Calculated properties

With r2SCAN, we obtain for Cs2Ni2PaS4 [C2/m] a per-atom electron population of the occupied Cs(5p) states of 5.9, an occupied Cs 5p band centre relative to the VBM of -9.90 eV, a per-atom electron population of the occupied Ni(3d) states of 8.8, an occupied Ni 3d band centre relative to the VBM of -1.43 eV, a per-atom electron population of the occupied Pa(6d) states of 2.9 and a per-atom electron population of the occupied Pa(5f) states of 1.7.

Calculations on NaAu₄Ga₂ [No. 14] with r2SCAN yield a minimum Au–Ga interatomic distance of 2.55 Å and a minimum Na–Au interatomic distance of 3.01 Å.

With r²SCAN+rVV10, we obtain for C₄H₁₄F₆N₂O₆P₂U₂ [No. 14] a distance to the convex hull of 68 meV/atom, a cohesive energy Ec of 4.76 eV per atom, a ρ of 4.03 g/cm³ and a spin-orbit-corrected formation energy per atom of -1.572 eV per atom.

Calculations on Ca₂MgTcO₆ [No. 14] with HSE06 yield a maximum absolute site-projected moment within Tc spheres of 0.54 μ_B.